Crystal; System; Method; Remark; Minimum segregation energy over all sites, relative to a substitutional site in bulk Ru (negative if bound) [eV]
Sb solute at the (10-11)[1-210] symmetrical tilt grain boundary in hcp Ru; solute coverage of one atom per 0.66 nm²; RPBE; the same calculation in r2SCAN missed its lab check; -0.29